Computed values

CoRu3In [Cm, No. 8]; r2SCAN meta-GGA; maximum on-site magnetic moment: 1.87 μB; μ_0M_s: 0.00 T; modulus of the electron spin polarization P(E_F): 0.00 %; energy of the lowest non-ferromagnetic order relative to the ferromagnetic state: -7 meV per magnetic atom
BiInO4 [Cmmm, No. 65]; HSE06 hybrid DFT; electron Fermi-surface complexity factor calculated with the HSE06 hybrid functional: 1; HSE06 electron effective mass along the lightest direction: 0.13 m_e; HSE06 electron effective mass along the heaviest direction: 0.20 m_e; assured HSE06 conduction-band complexity factor: 1; assured DOS mass m_d* for electrons from HSE06: 0.15 m_e
Cu24Al7Si [Imm2, No. 44]; r2SCAN meta-GGA; modulus of rigidity: 56 GPa; Young's modulus E: 151 GPa
Li2ZnSiS4 [I-4, No. 82]; r2SCAN meta-GGA; ΔH_f: -1.18 eV per atom